Simulation summary

Formula & Case & Method & Result \\
\hline
zincite (zinc(II) oxide) & Os(Zn), net spin 1 μB at charge +3 and 0 μB at charge +2 & DD-r²SCAN & configuration-coordinate difference ΔQ between the q = +3 and q = +2 equilibrium geometries 2.38 amu^½ Å; maximum displacement of any atom between the q = +3 and q = +2 geometries 0.14 Å \\
diamond cubic silicon & Al(Si)-Se(Si), net spin 0 μB at charge +1 and 1 μB at charge 0 & DFT-HSE06 & configuration-coordinate difference ΔQ between the q = +1 and q = 0 equilibrium geometries 0.90 amu^½ Å; maximum displacement of any atom between the q = +1 and q = 0 geometries 0.08 Å \\